{"compound": "the reaction cyclo[C(CH)CCCCH(O)]* → CHC(C)CH(O)CC* on Ir(100)", "method": "harmonic transition-state theory on optB88-vdW//rev-vdW-DF2", "remark": "the same calculation in rev-vdW-DF2 missed its lab check on barriers", "decadic logarithm of the forward rate coefficient in s⁻¹ at 200 °C": 5.7, "decadic logarithm of the forward rate coefficient in s⁻¹ at 300 °C": 7.1, "decadic logarithm of the forward rate coefficient in s⁻¹ at 400 °C": 8.0, "300 °C reverse rate constant, log10(k/s⁻¹)": 4.5}
{"compound": "reaction Ru(chd)(CO)3* → Ru(chd)(CO)2* + CO* on Ru(0001) precovered with 3.8 CO per nm²", "system": "1.59 nm² cell, chd: 1,3-cyclohexadiene", "method": "harmonic transition-state theory on r2SCAN+rVV10//rev-vdW-DF2", "remark": "the same calculation in rev-vdW-DF2 missed its lab check on clean surfaces' barriers; may be too fast, as any rise to the separated fragments isn't counted", "decadic logarithm of the forward rate coefficient in s⁻¹ at 200 °C": 12.1, "decadic logarithm of the forward rate coefficient in s⁻¹ at 300 °C": 12.4, "decadic logarithm of the forward rate coefficient in s⁻¹ at 400 °C": 12.6, "log10 of the unblocked reaction probability per gas-surface encounter at 300 °C (no blocking by the layer)": 0.0}
{"compound": "reaction RhCl(CO)₂* + Al* → Rh(CO)₂* + AlCl* on the Rh(100) surface", "method": "harmonic transition-state theory on optB88-vdW//rev-vdW-DF2", "remark": "the same calculation in rev-vdW-DF2 missed its lab check on barriers", "log10(kf/s⁻¹) at 200 °C, per site at unit coverages": 11.0, "log10(kf/s⁻¹) at 300 °C, per site at unit coverages": 11.3, "log10(kf/s⁻¹) at 400 °C, per site at unit coverages": 11.5, "log10 of the reverse rate coefficient in s⁻¹ per surface site at 300 °C, for unit coverages of the reacting species": 5.3}
{"compound": "the reaction MoH2(EtCp)2* → MoH2(cyclo[C(CH2CH2)CHCHCHCH])(EtCp)* + H* on Mo(110) precovered with 9.1 H per nm²", "system": "1.75 nm² cell", "method": "harmonic transition-state theory on optB88-vdW//rev-vdW-DF2", "remark": "the same calculation in rev-vdW-DF2 missed its lab check on clean surfaces' barriers; an adsorbate's ring lies on the surface, and has nearly left its metal; may be too fast, as any rise to the separated fragments isn't counted", "decadic logarithm of the forward rate coefficient in s⁻¹ at 200 °C": 2.4, "decadic logarithm of the forward rate coefficient in s⁻¹ at 300 °C": 4.0, "decadic logarithm of the forward rate coefficient in s⁻¹ at 400 °C": 5.2}